Simulation summary

Al0.5Ta0.5O1.45N0.36/GaN interface by r²SCAN (remark: a learned potential made the glass) => density ρ of the insulating film 5.864 g cm⁻³, ion-clamped dielectric constant of the insulator 3.934
TaYO4/Si interface by r²SCAN (remark: a learned potential made the glass; this method failed its lab check) => density ρ of the insulating film 6.546 g cm⁻³, ion-clamped dielectric constant of the insulator 3.909